Computed values

| Compound | Symmetry | Method | Result |
|---|---|---|---|
| La2Pt3Ge | Fmmm | r2SCAN | mean Bader charge on lanthanum atoms 1.70 e; mean Bader charge on platinum atoms -1.08 e; mean Bader charge on germanium atoms -0.16 e |
| Cu3GeSeS3 | Cm | r2SCAN | bare conduction-electron plasma energy Ep 2.90 eV; smallest principal Drude plasma energy ħω_p 2.77 eV; lowest bulk plasmon energy 1.28 eV; width Δ(ħω) of the transparency band above the plasmon 0.00 eV; solar absorptance αs (opaque) 69 %; visible light transmission (VLT) through a 10 nm film 62 % |